Calculated properties

formula	system	method	length of the newly formed Sn–Si bond in the product [angstrom]	length of the newly formed Sn–H bond in the product [angstrom]
H-covered Si(001)-2×1	reaction SnCl2(g) + H* → SnHCl2* (insertion in a surface bond) at a surface Si atom, 2.36 nm² cell	r2SCAN+rVV10	2.57	1.71